HSE06 gives In on C's site in 3C-SiC in F-43m a nearest-neighbour distance dNN of In (neighbour: Si), charge +1 of 2.30 Å, a Δr(In) from the lattice site, q = +1 of 0.06 Å, a nearest-neighbour distance dNN of In (neighbour: Si), charge 0 of 2.28 Å, a Δr(In) from the lattice site, q = 0 of 0.06 Å, a nearest-neighbour distance dNN of In (neighbour: Si), charge -1 of 2.27 Å and a Δr(In) from the lattice site, q = -1 of 0.01 Å.
HSE06 (relaxed in HSE06) + transition-state theory with r2SCAN prefactors gives interstitial molecular H₂ in amorphous In₂O₃ (mean over sites beside voids) (remark: a learned potential made the glass; not checked against measurements) a log10 of the lowest-barrier hop rate per second for H₂ migration, charge 0, at 100 °C of 1.7, a log10 of the lowest-barrier hop rate per second for H₂ migration, charge 0, at 250 °C of 4.8 and a log10 of the lowest-barrier hop rate per second for H₂ migration, charge 0, at 400 °C of 6.5.
r2SCAN gives an H atom (neighbours Ga at 1.53 Å (which has 3 O); nearest O at 2.24 and 2.69 Å) at an O vacancy holding two H (charge 0; as two H on metals; the missing O was bonded to 2 In and 1 Zn; nearest metals In at 2.0 Å, In at 2.1 Å, Zn at 2.2 Å, Ga at 2.9 Å and Zn at 3.3 Å) in amorphous InGaZnO4 (cooled at 3 K/ps) (remark: such values missed their lab check, which had only other elements; a learned potential made the glass) a nuclear quadrupole coupling constant C_Q of ²H of 0.085 MHz and an EFG asymmetry parameter η of 0.07.
harmonic transition-state theory on rev-vdW-DF2 predicts that the reaction Mo(N(CH3)2)3(NH2)* → Mo(HN(CH3)2)(N(CH3)2)2(NH)* on Mo/N-terminated β-Mo2N(001) (remark: this method missed its lab check on barriers) has a log10 of the forward rate coefficient in s⁻¹ at 200 °C of -1.3, a log10 of the forward rate coefficient in s⁻¹ at 300 °C of 1.2, a log10 of the forward rate coefficient in s⁻¹ at 400 °C of 2.9 and a log10 of the reverse rate coefficient in s⁻¹ at 300 °C of 2.2.
scalar-relativistic ωB97M-V predicts that an isolated pair of neutral Ti and Ag atoms (lowest electronic state found, relative to the separate atoms) (remark: not checked against measurements) has an E_int at R = 0.25 Å of 10600.5 eV, an E_int at R = 0.3 Å of 6946.9 eV, an E_int at R = 0.35 Å of 4665.7 eV, an E_int at R = 0.4 Å of 3265.0 eV, an E_int at R = 0.45 Å of 2354.6 eV and an E_int at R = 0.5 Å of 1743.3 eV.
ωB97X-V gives the transition state of the gas-phase ligand exchange MoF5 + Si2H6 → MoHF4 + SiH3SiH2F (doublet path) a length of the Mo-F bond being cleaved of 2.03 Å, a Mayer bond order for the Mo-F bond being cleaved of 0.43, a length of the Si-H bond being cleaved of 1.76 Å, a Mayer bond order for the Si-H bond being cleaved of 0.38, a forming Mo–H bond length of 1.82 Å and a MBO of the forming Mo–H bond of 0.57.
r2SCAN+rVV10 predicts that the band of the wag of NH2 bonded to two Si (one mode per cell) at the reacting site before the step N-MoF5* + N2H4 → N-MoF4(NHNH2)* + HF (earlier: MoF6 binds at N-H and loses F as HF; one surface proton had also moved) on (0001) face of beta-Si₃N₄ carrying 6.0 NH₂ sites and 6.0 NH sites per nm² (cell area 1.5 nm²) (remark: such values missed their lab check in r2SCAN+rVV10) has a harm. freq. of 1259 cm⁻¹ and a ν̃_harm with H replaced by ²H of 972 cm⁻¹.
RPBE//r2SCAN+rVV10 gives the reaction benzotriazole → C6H5N3* (with its ring open) on bare Mo(110) (1.12 nm² cell) (remark: not checked against measurements) a ΔE_rxn (separated reactants → adsorbed products) of -2.21 eV.